Crystal	Space group	Case	Method	Remark	Result
NdO2	C2/m	(010) surface, 6.0 Å film	r2SCAN	-	magnetic moment 0.89 μ_B/atom
FeCuO	P4/nmm	atomically thin sheet, 2-layer	HSE06	not the ground state	average DOS within approximately ±0.2 eV of the Fermi level 0.277 states/eV per atom; spin polarisation near the Fermi level -47.01 %; maximum local spin moment 3.761 Bohr magnetons
LaZn5Ga7	C2	-	r2SCAN+SOC	doubtful	average DOS within approximately ±0.4 eV of the Fermi level 0.336 states/eV per atom
TiAu$_{2}$Al (110) surface	P4/mmm	6.5 Å thick	PBEsol	-	surface energy 1.31 J m-2